{"compound": "Au3Ag2In2Sn2", "space_group": "Imm2", "system": "(100)-plane biaxial strain: -2.25%, cell clamped out of plane", "method": "PBE", "density of states within about 0.2 eV of the Fermi energy [states/eV per atom]": 0.341, "ΔE vs. the undeformed cell [meV atom⁻¹]": 12.34, "mean in-plane stress σ∥ (positive = tensile) [GPa]": -3.938}
{"compound": "PtPdSi", "space_group": "P4/nmm", "method": "PET-OMat-S (machine-learned potential)", "energy per atom referenced to the F-43m atomic arrangement [meV atom⁻¹]": 3.615}